Computed values

Compound	Symmetry	System	Functional	Remark	Result
HfS8W2	P-3m1	-	PET-OMAD-S+D3(BJ) (machine-learned potential)	doubtful: it relaxed to a cell whose proportions differ from the given one's by over 8%	second-order elastic constant C11 71.58 GPa; second-order elastic constant C12 64.16 GPa; second-order elastic constant C13 22.66 GPa; second-order elastic constant C33 29.93 GPa; second-order elastic constant C44 15.51 GPa
Ga2ReTi2	P4/mbm	-	PET-OMat-S (machine-learned potential)	-	second-order elastic constant C11 105.1 GPa; second-order elastic constant C12 329.5 GPa; second-order elastic constant C13 99.14 GPa; second-order elastic constant C33 230.2 GPa; second-order elastic constant C44 117.0 GPa
NiV	Pm-3m	-	GGA-PBEsol	doubtful: the cell is unstable against strain in DFT	second-order elastic constant C11 152.0 GPa; second-order elastic constant C12 229.5 GPa; second-order elastic constant C44 80.45 GPa
Ni2Si2W	I4/mmm	-	SevenNet-l3i5 (machine-learned potential)	doubtful: the cell is unstable against strain in DFT	second-order elastic constant C11 174.5 GPa; second-order elastic constant C12 344.0 GPa; second-order elastic constant C13 195.4 GPa; second-order elastic constant C33 342.6 GPa; second-order elastic constant C44 3.48 GPa
Au6BiNi3Sn2	P3m1	-	SevenNet-l3i5 (machine-learned potential)	-	second-order elastic constant C11 116.3 GPa; second-order elastic constant C12 113.8 GPa; second-order elastic constant C13 73.51 GPa; second-order elastic constant C33 75.04 GPa; second-order elastic constant C44 5.64 GPa
La3NiRu2Sn3	P-62m	-	r²SCAN	doubtful: the cell is unstable against strain in DFT	second-order elastic constant C11 91.10 GPa; second-order elastic constant C12 128.7 GPa; second-order elastic constant C13 69.17 GPa; second-order elastic constant C33 151.7 GPa; second-order elastic constant C44 44.51 GPa
NTi6Y2	P-3m1	-	HSE	-	second-order elastic constant C11 50.42 GPa; second-order elastic constant C12 141.7 GPa; second-order elastic constant C13 48.97 GPa; second-order elastic constant C33 194.5 GPa; second-order elastic constant C44 62.28 GPa
Ag2Au2Sn	P3m1	-	PET-MAD-S 1.6 (machine-learned potential)	-	second-order elastic constant C11 77.77 GPa; second-order elastic constant C12 89.06 GPa; second-order elastic constant C13 71.20 GPa; second-order elastic constant C33 101.6 GPa; second-order elastic constant C44 10.19 GPa
SiBr3	R-3	on the lattice of SiI3	r2SCAN+D3(BJ)	-	second-order elastic constant C11 0.25 GPa; second-order elastic constant C12 -1.16 GPa; second-order elastic constant C13 -0.37 GPa; second-order elastic constant C33 2.28 GPa; second-order elastic constant C44 0.69 GPa
Ag2InSb	P4/mmm	-	PET-OMAD-S (machine-learned potential)	doubtful: the cell is unstable against strain in DFT	second-order elastic constant C11 70.17 GPa; second-order elastic constant C12 94.64 GPa; second-order elastic constant C13 32.91 GPa; second-order elastic constant C33 139.0 GPa; second-order elastic constant C44 -7.59 GPa
Ga2In	I4/mmm	-	PET-OMat-S (machine-learned potential)	-	second-order elastic constant C11 39.99 GPa; second-order elastic constant C12 41.35 GPa; second-order elastic constant C13 28.95 GPa; second-order elastic constant C33 44.34 GPa; second-order elastic constant C44 -5.19 GPa
GaLi3Te4	I-42m	-	PET-OMat-S (machine-learned potential)	doubtful: the cell is unstable against strain in DFT	second-order elastic constant C11 22.93 GPa; second-order elastic constant C12 18.87 GPa; second-order elastic constant C13 18.04 GPa; second-order elastic constant C33 48.55 GPa; second-order elastic constant C44 9.68 GPa
Al2CaTe4	P-42m	-	r²SCAN	-	second-order elastic constant C11 38.39 GPa; second-order elastic constant C12 34.22 GPa; second-order elastic constant C13 18.18 GPa; second-order elastic constant C33 38.95 GPa; second-order elastic constant C44 0.08 GPa
Re3Sb2V3	R32	-	SevenNet-l3i5 (machine-learned potential)	-	second-order elastic constant C11 182.5 GPa; second-order elastic constant C12 147.9 GPa; second-order elastic constant C13 166.0 GPa; second-order elastic constant C33 221.2 GPa; second-order elastic constant C44 29.57 GPa
AgBiSe4Si	I-4	on the lattice of AgInSiSe4	PET-OMAD-S (machine-learned potential)	-	second-order elastic constant C11 61.53 GPa; second-order elastic constant C12 50.97 GPa; second-order elastic constant C13 35.03 GPa; second-order elastic constant C33 37.11 GPa; second-order elastic constant C44 -8.19 GPa
LuN2	Fm-3m	-	HSE	doubtful: the cell is unstable against strain in DFT	second-order elastic constant C11 -221.5 GPa; second-order elastic constant C12 325.8 GPa; second-order elastic constant C44 20.24 GPa
Mn4Co3Ni	I4/mmm	-	MEAM (force field)	-	second-order elastic constant C11 272.1 GPa; second-order elastic constant C12 69.61 GPa; second-order elastic constant C13 167.1 GPa; second-order elastic constant C33 186.7 GPa; second-order elastic constant C44 92.88 GPa
TiCoCuAl	F-43m	-	EAM (force field)	-	second-order elastic constant C11 93.64 GPa; second-order elastic constant C12 104.9 GPa; second-order elastic constant C44 62.58 GPa
Fe9GaSc2	P4/mmm	-	PET-OMat-S (machine-learned potential)	-	second-order elastic constant C11 93.93 GPa; second-order elastic constant C12 132.4 GPa; second-order elastic constant C13 102.3 GPa; second-order elastic constant C33 149.4 GPa; second-order elastic constant C44 38.26 GPa
Al5CuPt4	P4/mmm	-	MACE-MPA-0 (machine-learned potential)	-	second-order elastic constant C11 135.4 GPa; second-order elastic constant C12 171.6 GPa; second-order elastic constant C13 158.2 GPa; second-order elastic constant C33 275.7 GPa; second-order elastic constant C44 74.44 GPa
N2W	R-3m	-	PET-OMat-S (machine-learned potential)	-	second-order elastic constant C11 340.2 GPa; second-order elastic constant C12 281.5 GPa; second-order elastic constant C13 312.0 GPa; second-order elastic constant C33 345.1 GPa; second-order elastic constant C44 103.8 GPa
CuF6Hf	R-3	-	SevenNet-0 (machine-learned potential)	-	second-order elastic constant C11 18.16 GPa; second-order elastic constant C12 8.87 GPa; second-order elastic constant C13 15.59 GPa; second-order elastic constant C33 56.09 GPa; second-order elastic constant C44 2.13 GPa
In2Al2NP3	P3m1	-	GGA-PBEsol	doubtful: the cell is unstable against strain in DFT	second-order elastic constant C11 86.24 GPa; second-order elastic constant C12 93.87 GPa; second-order elastic constant C13 55.62 GPa; second-order elastic constant C33 172.8 GPa; second-order elastic constant C44 29.71 GPa
Fe6Ga2N	Fm-3m	-	HSE	doubtful: the cell is unstable against strain in DFT	second-order elastic constant C11 -3.86 GPa; second-order elastic constant C12 170.0 GPa; second-order elastic constant C44 -119.5 GPa
HfAuCuIn	F-43m	-	SevenNet-0 (machine-learned potential)	-	second-order elastic constant C11 137.6 GPa; second-order elastic constant C12 143.8 GPa; second-order elastic constant C44 18.54 GPa
Ca2O3Zn	P-3m1	on the lattice of Ca2CdO3	SevenNet-0+D3(BJ) (machine-learned potential)	-	second-order elastic constant C11 115.6 GPa; second-order elastic constant C12 93.50 GPa; second-order elastic constant C13 32.80 GPa; second-order elastic constant C33 167.0 GPa; second-order elastic constant C44 7.33 GPa
AlNaS2	R3m	-	PET-MAD-S 1.6 (machine-learned potential)	doubtful: the cell is unstable against strain in DFT	second-order elastic constant C11 114.3 GPa; second-order elastic constant C12 35.11 GPa; second-order elastic constant C13 17.23 GPa; second-order elastic constant C33 140.2 GPa; second-order elastic constant C44 -21.99 GPa
Ag4Co2NbTa	P-4m2	-	PET-OMat-S (machine-learned potential)	doubtful: the cell is unstable against strain in DFT	second-order elastic constant C11 129.5 GPa; second-order elastic constant C12 175.0 GPa; second-order elastic constant C13 133.5 GPa; second-order elastic constant C33 214.1 GPa; second-order elastic constant C44 73.37 GPa
Na2Se	Pn-3m	-	AM05	-	second-order elastic constant C11 13.08 GPa; second-order elastic constant C12 14.81 GPa; second-order elastic constant C44 3.81 GPa
W	Fm-3m	-	vdW-DF-cx	doubtful: the cell is unstable against strain in DFT	second-order elastic constant C11 82.51 GPa; second-order elastic constant C12 428.2 GPa; second-order elastic constant C44 -139.9 GPa
Pt3Sn	Fm-3m	-	LDA	doubtful: the cell is unstable against strain in DFT	second-order elastic constant C11 214.3 GPa; second-order elastic constant C12 244.0 GPa; second-order elastic constant C44 86.72 GPa
Al7As6N	R3m	-	PET-OMat-S (machine-learned potential)	-	second-order elastic constant C11 -625.8 GPa; second-order elastic constant C12 799.2 GPa; second-order elastic constant C13 37.07 GPa; second-order elastic constant C33 157.7 GPa; second-order elastic constant C44 -43.24 GPa